First-principles data

HSE06 on r2SCAN geometries run on a-In-Zn-O (cation ratio In:Zn = 1:3), O atom (bonded to 1 In and 3 Zn at 1.93 to 2.26 Å), pristine, quenched model 5 (remark: such values missed their lab check; a learned potential made the glass) finished: C_Q (e²qQ/h) of ¹⁷O = -2.13 MHz
LAK on r2SCAN geometries run on amorphous InGaZnO_x (In/Ga/Zn molar ratio 5/1/6), O atom (bonded to 2 In and 1 Zn; 3.96 Å from the defect) at an O vacancy (charge 0; the missing O was bonded to 2 In and 2 Zn; nearest metals In at 1.8 Å, In at 1.9 Å, Zn at 2.0 Å, Zn at 2.6 Å and Ga at 3.7 Å) (remark: such values missed their lab check; a learned potential made the glass) finished: C_Q (e²qQ/h) of ¹⁷O = 4.55 MHz
HSE06 on r2SCAN geometries run on amorphous InGaZnO_x (In/Ga/Zn molar ratio 2/3/1), O atom (bonded to 2 In and 2 Ga at 1.87 to 2.47 Å), pristine, quenched model 8 (remark: such values missed their lab check; a learned potential made the glass) finished: C_Q (e²qQ/h) of ¹⁷O = -3.91 MHz
DFT-r2SCAN run on a-Ga-Zn-O (cation ratio Ga:Zn = 1:1), O atom (bonded to 1 Ga and 3 Zn; 3.66 Å from the defect) at interstitial H (charge +1; as a hydroxyl; nearest metals Ga at 2.4 Å, Zn at 2.4 Å, Ga at 2.7 Å, Ga at 2.7 Å and Zn at 2.9 Å) (remark: such values missed their lab check; a learned potential made the glass; includes a lasting rearrangement of the glass) finished: C_Q (e²qQ/h) of ¹⁷O = 2.53 MHz, electric-field-gradient (EFG) asymmetry η = 0.46